DFT results

LaIrAl2 (0 0 1) surface (Cmcm, orthorhombic), 11.0 Å film
functional: SevenNet-0 (machine-learned potential)
surface energy per unit area: 0.97 J/m^2

YRh2GaSi (P4/nmm), (100) surface, 4.1 Å film
functional: r2SCAN
average nearest-neighbor distance: 2.472 angstrom
slab thickness between the outermost nuclei: 2.332 angstrom
minimum atomic pair distance r_min: 2.311 angstrom

HgAsP (11-20) surface (R3m, rhombohedral), 3.5 Å film
functional: v2-sregTM
average DOS within approximately ±0.2 eV of the Fermi level: 0.435 states/eV per atom

Cd2Hg2STe3 (Pmm2, orthorhombic), neutral Hg_Cd (next to 2 S and 2 Te), 32-atom cell
functional: HSE06
theoretical max. energy gap near EF: 0.601 eV
theoretical HOMO-LUMO gap: 0.601 eV